| formula | symmetry | case | theory | remark | conduction-band effective mass [m₀] |
|---|---|---|---|---|---|
| NaAgCd₂In₂S₆ | Pm, #6 | (1,1) superlattice | DFT (PBEsol) | doubtful: the gap is so narrow that the bands may be inverted | 0.12 |